compound	space group	system	theory	bulk modulus [GPa]
monoclinic FeOI	P2/c	-	rVV10	42
tetragonal InV2FeN	P4/mmm	lattice fixed to that of FeCo2InN	PET-OMat-S (machine-learned potential)	263
Ru4Rh3Co	Pm	-	MACE-MPA-0 (machine-learned potential)	300
tetragonal CoAg2Sr2O2Se2	I4/mmm	-	MACE-MPA-0 (machine-learned potential)	51
tetragonal Rb3SiH7	P4/mbm	-	PET-MAD-S 1.6 (machine-learned potential)	18
cubic Sc4NO3	Pm-3m	-	DFT-PBEsol	201
SrVS3	Pm-3m	on the lattice of SrSiS3	DFT-r2SCAN	84
tetragonal AlCd2LiSe4	I-4	-	DFT-HSE06	45